Computed values

1. rhombohedral Nb7Zn6 in No. 166: r2SCAN unscreened Drude plasma energy 2.20 eV, lowest of the three principal unscreened plasma energies 1.87 eV, energy of the lowest plasmon mode 17.74 eV, total solar absorptance of an opaque surface 38 %, visible light transmittance of a 10 nm film 17 %, hyperbolic spectral bandwidth Δ(ħω) 0.00 eV
2. rhombohedral SbAs3 in No. 166: r²SCAN+rVV10 unscreened Drude plasma energy 2.31 eV, energy of the lowest plasmon mode 18.05 eV, total solar absorptance of an opaque surface 45 %, visible light transmittance of a 10 nm film 20 %, hyperbolic spectral bandwidth Δ(ħω) 0.00 eV, mean imaginary part of the interband dielectric function from 800 to 2500 nm 34
3. cubic FeRuIrSi in No. 216: r2SCAN unscreened Drude plasma energy 4.17 eV, energy of the lowest plasmon mode 20.43 eV, total solar absorptance of an opaque surface 50 %, visible light transmittance of a 10 nm film 16 %, mean imaginary part of the interband dielectric function from 800 to 2500 nm 14
4. tetragonal Pt12CuZn3 in No. 123: r2SCAN unscreened Drude plasma energy 5.54 eV, lowest of the three principal unscreened plasma energies 5.39 eV, localized surface plasmon resonance quality factor −ε1/ε2 at 633 nm 0.59, total solar absorptance of an opaque surface 28 %, visible light transmittance of a 10 nm film 20 %, hyperbolic spectral bandwidth Δ(ħω) 0.00 eV
5. tetragonal Pd2PtZn3 in No. 123: r2SCAN unscreened Drude plasma energy 7.20 eV, lowest of the three principal unscreened plasma energies 6.40 eV, localized surface plasmon resonance quality factor −ε1/ε2 at 633 nm 0.44, total solar absorptance of an opaque surface 33 %, visible light transmittance of a 10 nm film 35 %, hyperbolic spectral bandwidth Δ(ħω) 0.00 eV
6. tetragonal Zr5Rh in No. 123: r2SCAN unscreened Drude plasma energy 4.34 eV, lowest of the three principal unscreened plasma energies 2.98 eV, energy of the lowest plasmon mode 16.57 eV, localized surface plasmon resonance quality factor −ε1/ε2 at 633 nm 0.15, total solar absorptance of an opaque surface 36 %, visible light transmittance of a 10 nm film 22 %
7. tetragonal Mg5Rh4Bi in No. 123: r2SCAN unscreened Drude plasma energy 6.38 eV, lowest of the three principal unscreened plasma energies 4.39 eV, energy of the lowest plasmon mode 14.63 eV, localized surface plasmon resonance quality factor −ε1/ε2 at 633 nm 0.93, total solar absorptance of an opaque surface 27 %, visible light transmittance of a 10 nm film 33 %
8. tetragonal Fe2IrSi in No. 99: r2SCAN unscreened Drude plasma energy 4.43 eV, lowest of the three principal unscreened plasma energies 3.62 eV, energy of the lowest plasmon mode 22.46 eV, localized surface plasmon resonance quality factor −ε1/ε2 at 633 nm 0.14, total solar absorptance of an opaque surface 43 %, visible light transmittance of a 10 nm film 22 %
9. tetragonal Pd7AlP2Te2 in No. 139: r2SCAN unscreened Drude plasma energy 4.88 eV, lowest of the three principal unscreened plasma energies 1.87 eV, energy of the lowest plasmon mode 16.40 eV, localized surface plasmon resonance quality factor −ε1/ε2 at 633 nm 0.44, total solar absorptance of an opaque surface 32 %, visible light transmittance of a 10 nm film 19 %
10. monoclinic Pd3ZnB in No. 9: r2SCAN unscreened Drude plasma energy 4.24 eV, lowest of the three principal unscreened plasma energies 3.74 eV, localized surface plasmon resonance quality factor −ε1/ε2 at 633 nm 0.05, total solar absorptance of an opaque surface 43 %, visible light transmittance of a 10 nm film 30 %, hyperbolic spectral bandwidth Δ(ħω) 0.00 eV
11. tetragonal Rh2Ga in No. 139: r2SCAN unscreened Drude plasma energy 5.54 eV, lowest of the three principal unscreened plasma energies 4.50 eV, energy of the lowest plasmon mode 17.13 eV, localized surface plasmon resonance quality factor −ε1/ε2 at 633 nm 0.12, total solar absorptance of an opaque surface 35 %, visible light transmittance of a 10 nm film 19 %
12. Y2Ga2Sn in Cmmm: r2SCAN unscreened Drude plasma energy 3.49 eV, lowest of the three principal unscreened plasma energies 3.10 eV, energy of the lowest plasmon mode 14.02 eV, localized surface plasmon resonance quality factor −ε1/ε2 at 633 nm 0.07, total solar absorptance of an opaque surface 44 %, visible light transmittance of a 10 nm film 28 %
13. Sr2Nb2O5N in P4/mmm: r2SCAN unscreened Drude plasma energy 3.73 eV, energy of the lowest plasmon mode 1.60 eV, width of the transparency window above the plasmon 1.62 eV, total solar absorptance of an opaque surface 58 %, visible light transmittance of a 10 nm film 92 %, hyperbolic spectral bandwidth Δ(ħω) 0.16 eV
14. Sc6NiSi2 in P-62m: r2SCAN unscreened Drude plasma energy 2.35 eV, lowest of the three principal unscreened plasma energies 1.30 eV, energy of the lowest plasmon mode 14.75 eV, total solar absorptance of an opaque surface 49 %, visible light transmittance of a 10 nm film 30 %, hyperbolic spectral bandwidth Δ(ħω) 0.00 eV
15. monoclinic Ca4ZnIn in No. 15: r2SCAN unscreened Drude plasma energy 2.22 eV, lowest of the three principal unscreened plasma energies 1.34 eV, energy of the lowest plasmon mode 10.27 eV, localized surface plasmon resonance quality factor −ε1/ε2 at 633 nm 1.1, total solar absorptance of an opaque surface 34 %, visible light transmittance of a 10 nm film 45 %
16. trigonal NiScS2 in No. 156: r2SCAN unscreened Drude plasma energy 3.08 eV, lowest of the three principal unscreened plasma energies 2.31 eV, energy of the lowest plasmon mode 1.22 eV, width of the transparency window above the plasmon 0.17 eV, total solar absorptance of an opaque surface 62 %, visible light transmittance of a 10 nm film 42 %